First-principles data

Crystal  Case  Functional  Remark  Trap energy above the monoclinic HfO2 valence band, +2/0 transition [eV]  Trap energy above the monoclinic HfO2 valence band, 0/-2 transition [eV]
interstitial Hf near the monoclinic HfO2(001)/amorphous SiO2 interface  amorphous SiO2 layer, 1.1 Å away from interface 2, bonded to 5 oxygen atom(s) when the charge is +4 and 6 when it is -2  TASK  one site in one model; includes a wider rearrangement of the stack; the defect moves or rebonds away from this site; the same calculation in HSE06 missed its lab check  3.75  5.39